Computed values

SevenNet-l3i5 (machine-learned potential) predicts that MoTiN₂ [R3̄m] has a lowest zone-centre optic mode frequency (negative when imaginary) of -110.7 cm-1.
LDA predicts that monoclinic nickel diphosphide (-0.8% biaxial strain in the (100) plane) has a lowest zone-centre optic mode frequency (negative when imaginary) of 86.09 cm-1.
MEAM (force field) predicts that CuCo [Pmm2] has a lowest zone-centre optic mode frequency (negative when imaginary) of 93.22 cm-1.
MACE-MPA-0+D3(BJ) (machine-learned potential) gives HfSSe [P3m1] (+1% biaxial strain in the (0001) plane, other dimensions held) a lowest zone-centre optic mode frequency (negative when imaginary) of 123.6 cm-1.
MACE-MPA-0 (machine-learned potential) predicts that K3SbO4 [I-43m] has a lowest zone-centre optic mode frequency (negative when imaginary) of -59.57 cm-1.
AM05 predicts that BiCsO₂ [C2/c] (on the lattice of RbBiO2) has a lowest zone-centre optic mode frequency (negative when imaginary) of 54.48 cm-1.
PET-OMAD-S (machine-learned potential) gives α-GeTe [R3m] (-2.4% biaxial strain in the (10-10) plane) a lowest zone-centre optic mode frequency (negative when imaginary) of 82.93 cm-1.
PET-OMAD-S (machine-learned potential) gives YIn4N5 [Immm] a lowest zone-centre optic mode frequency (negative when imaginary) of 99.02 cm-1.
PBEsol predicts that Li₂SbVO₆ [R3̄] has a lowest zone-centre optic mode frequency (negative when imaginary) of 146.5 cm-1.
r2SCAN+rVV10 predicts that diindium trisulfide [R3̄m] (+0.75% biaxial strain in the (0001) plane) has a lowest zone-centre optic mode frequency (negative when imaginary) of -88.55 cm-1.
GFN1-xTB (tight binding) gives ordered Sn₀.₂₅Si₀.₇₅ [P3m1] a lowest zone-centre optic mode frequency (negative when imaginary) of 54.31 cm-1.
PBEsol predicts that ZrSi₂O₆ [C2] has a lowest zone-centre optic mode frequency (negative when imaginary) of 67.82 cm-1, an orientationally averaged electronic relative permittivity εr,∞ of 2.732 and an orientationally averaged refractive index in the long-wavelength limit of 1.653.
PBEsol gives Sc₂RhLi [Fm3̄m] a lowest zone-centre optic mode frequency (negative when imaginary) of 151.1 cm-1.
SevenNet-0 (machine-learned potential) gives GaAuSSe [I2₁2₁2₁] (remark: doubtful: it relaxed to a cell whose proportions differ from the given one's by over 8%) a lowest zone-centre optic mode frequency (negative when imaginary) of 31.37 cm-1.
PET-MAD-S 1.6 (machine-learned potential) gives CuTl5Se8 [P-42m] a lowest zone-centre optic mode frequency (negative when imaginary) of 32.72 cm-1.
PBEsol+D3 predicts that trigonal tellurium [P3₁21] (+0.5% biaxial strain in the (10-10) plane) has a lowest zone-centre optic mode frequency (negative when imaginary) of 69.37 cm-1.